Simulation summary

| Crystal | System | Functional | Remark | E_seg(La) relative to mid-slab sites (negative if the segregated site is preferred) [eV per La] |
|---|---|---|---|---|
| slab model of the monoclinic Hf0.5Zr0.5O2 (-111) surface (P21/c, free-standing, 6 cation layers) | Hf and Zr in alternate planes, bare, doped with 1 La for Hf and 1 interstitial H per 44 Å² cell, dopants in the second cation layer | one-shot HSE06 on r2SCAN+rVV10 orbitals and geometries | the same calculation in r2SCAN+rVV10 missed its lab check | -0.041 |
| free-standing (100) slab of polar orthorhombic (Pca21) HfO2 with 6 cation layers | polar axis c, 1×2 cell, bare, doped with 2 La for Hf and 1 O vacancy per 51 Å² cell, dopants in the second cation layer | PBEsol on r2SCAN+rVV10 geometries | the same calculation in r2SCAN+rVV10 missed its lab check; includes a move of the O vacancy to the surface; the doped film is only metastable with the dopants in the middle | -0.460 |